Computed values

MgK2GeS4 (I-42m, #121)
functional: PET-MAD-S 1.6 (machine-learned potential)
G_Hill: 16.53 GPa
Young's modulus (Voigt–Reuss–Hill average): 41.62 GPa
elastic stiffness constant C11: 52.30 GPa
elastic stiffness constant C12: 12.96 GPa
elastic stiffness constant C13: 10.59 GPa
elastic stiffness constant C33: 93.65 GPa

TiTa2Mo3 (Cmm2)
functional: EAM (force field)
G_Hill: 80.76 GPa
Young's modulus (Voigt–Reuss–Hill average): 213.5 GPa
Poisson's ratio (Hill): 0.322
longitudinal acoustic velocity (polycrystalline average): 5.154 km/s
transverse elastic wave velocity in the polycrystal: 2.641 km/s
Debye temperature from elastic wave velocities: 344.7 K

Ru3PtAl4 (Pmmm)
functional: MACE-MPA-0 (machine-learned potential)
G_Hill: 121.9 GPa
Young's modulus (Voigt–Reuss–Hill average): 307.1 GPa
Poisson's ratio (Hill): 0.260
longitudinal acoustic velocity (polycrystalline average): 6.396 km/s
transverse elastic wave velocity in the polycrystal: 3.642 km/s
Debye temperature from elastic wave velocities: 503.8 K

Fr2NaH3 (I4/mmm)
functional: LDA+SOC
G_Hill: 11.09 GPa
Young's modulus (Voigt–Reuss–Hill average): 26.31 GPa
elastic stiffness constant C11: 23.29 GPa
elastic stiffness constant C12: 9.00 GPa
elastic stiffness constant C13: 6.51 GPa